Simulation summary

| Compound | System | Method | Remark | Average Born effective charge of Ti along the a axis [e] | avg. Ti Born effective charge (BEC, bb component) [e] | Born effective charge along c averaged over all Ti ions [e] | Average Born effective charge of Sc along the a axis [e] | avg. Sc Born effective charge (BEC, bb component) [e] | Born effective charge along c averaged over all Sc ions [e] |
|---|---|---|---|---|---|---|---|---|---|
| (Sc + Mo)-doped rutile TiO2 (16-f.u. cell, Ti sites substituted with 2 Sc and 1 Mo) | lowest-energy configuration found, zero stress, Fmm2, ideal rutile axes a ≤ b | PBEsol on r2SCAN+rVV10 geometries | not checked against measurements; the rutile cell can't hold a distortion that may lower it; functionals give different space groups | 6.08 | 6.08 | 7.39 | 4.14 | 4.14 | 5.51 |